DFT results

MACE-MPA-0 (machine-learned potential) predicts that Ge$_5$Si$_2$C (P3m1) (-3% axial strain in the [11$\bar{2}$0] direction) has a volume per atom of 19.6 Å3/atom.